Cu2HgBeO5 (C2/m) by r²SCAN+rVV10 -> V/N 12.1 Å^3/atom
Fr2AgAlF6 (R-3m) by HSEsol -> V/N 17.5 Å^3/atom
Zr2Nb4Fe7 (11-23) surface (No. 166) by DFT (r2SCAN) -> surface energy 2.58 J/m^2
CrCoIrPdPtZn3 (No. 115) by DFT (r2SCAN) -> maximum local moment m_max 2.70 μB, magnetisation μ0M 0.00 T, magnitude of the spin polarisation P at the Fermi energy 0.00 %, energy of the lowest non-ferromagnetic order relative to the ferromagnetic state -87 meV per magnetic atom
YIn2N3 (No. 193) by DFT (r2SCAN) -> calculated energy gap 0.77 eV
La2SiO4 (No. 166) by DFT (r2SCAN) -> formation energy per atom -3.05 eV atom⁻¹
Ti2MnCu (No. 225) by DFT (r2SCAN) -> calculated energy gap 0.00 eV
Sr5V6O18 (No. 65) by DFT (r2SCAN) -> theoretical density 5.19 g/cm^3, energy relative to competing phases 67 meV atom⁻¹, cohesive energy per atom 5.98 eV atom⁻¹, DOS at the Fermi level 0.19 per eV per atom
SrWBS5 (P-1) by DFT (r2SCAN) -> V/N 22.5 Å^3/atom
MnFe (No. 62) by DFT-PBEsol -> theoretical density 9.16 g/cm^3, DOS at the Fermi level 1.16 per eV per atom
SnGeSiS6 (P1) by r²SCAN+rVV10 -> V/N 23.2 Å^3/atom
SiTe3 (No. 140) by r²SCAN+rVV10 -> V/N 35.3 Å^3/atom
Ti3Mn8Sn5 (No. 221) by DFT (r2SCAN) -> modulus of rigidity (G) 35 GPa, Young's modulus (Y) 92 GPa
CaBe2P2 (P-3m1) by DFT (r2SCAN) -> bulk modulus B 85 GPa
ZrMoN2 (Pnma) by DFT (r2SCAN) -> theoretical density 8.11 g/cm^3, energy relative to competing phases -34 meV atom⁻¹, cohesive energy per atom 6.51 eV atom⁻¹, DOS at the Fermi level 0.29 per eV per atom
NiTh4N4 (111) surface (No. 129), non-spin-polarized by DFT (r2SCAN) -> surface energy 1.27 J/m^2